{"formula": "IrRhP", "sg": "Fm-3m", "case": "disordered solid solution", "xc": "DFT (r2SCAN)", "energy of formation [eV/atom]": -0.66}